Calculated properties

Compound, Symmetry, Functional, Remark, Result
Cd₆S₄SeTe, P3m1, WC, doubtful: it includes the strain energy of another functional's geometry, enthalpy of formation -0.57 eV atom⁻¹
manganese orthostannate (Mn₂SnO₄), Cmmm, HSE06, doubtful, harmonic average of the effective mass of holes over crystal directions 1.036 m_0